Task: estimate the HSE06 result for Y3IrSi2 in Pnma.
Answer: calculated energy band gap 0.0 eV

Task: estimate the HSE06 result for AgMgRhCl6 in P-31c.
Answer: calculated energy band gap 3.0 eV